Simulation summary

r2SCAN+rVV10 gives acetic acid adsorbed on hydroxylated tetragonal SrTiO3(001), SrO-ended, with 3.3 OH that bridge two Sr and 3.3 lattice OH per nm² (molecular adsorption, coverage 0.83 nm⁻²) (remark: the real surface's reconstruction is left out; the surface is metastable, as it has a lower form; at best metastable, as a reacted form is lower in r2SCAN+rVV10; a bond of the surface opens) a min. d(O–Sr), adsorbate O to surface Sr of 2.48 angstrom, a min. d(C–O), adsorbate C to surface O of 1.42 angstrom, a minimum H···O distance of the O–H···O hydrogen bonds donated by the adsorbate of 1.94 angstrom, a largest change in C-O bond length on adsorption of 0.145 angstrom, a largest Δr(C–C) upon adsorption of 0.037 angstrom and a largest change in O-H bond length on adsorption of 0.012 angstrom.